{"formula": "amorphous In-Zn mixed oxide with a molar In-to-Zn ratio of 1:5", "case": "Zn atom (bonded to 4 O; 2.75 Å from the defect) at an O vacancy (charge +2; the missing O was bonded to 1 In and 3 Zn; nearest metals Zn at 2.4 Å, Zn at 2.5 Å, Zn at 2.7 Å, Zn at 3.1 Å and In at 3.1 Å)", "xc": "LAK on r2SCAN geometries", "remark": "such values missed their lab check; a learned potential made the glass; includes a lasting rearrangement of the glass; the sign means little, as η is near 1", "electric quadrupole interaction constant C_Q(⁶⁷Zn) [MHz]": -31.9}